{"formula": "Ir (iridium)", "sg": "Fm-3m, no. 225", "case": "under [211] uniaxial tensile stress", "xc": "DFT (PBEsol)", "remark": "not checked against measurements; in r2SCAN an instability sets in before the peak", "engineering tensile strain at the peak stress [%]": 12.5}
{"formula": "gas-phase ligand exchange Cu(iPr-amd) + Al(CH3)3 → Cu(CH3) + Al(iPr-amd)(CH3)2", "case": "iPr-amd: N,N'-diisopropylacetamidinate", "xc": "r²SCAN-D4//ωB97X-D3(BJ)", "remark": "not checked against measurements", "reaction enthalpy at 298 K [kJ/mol]": -133.2}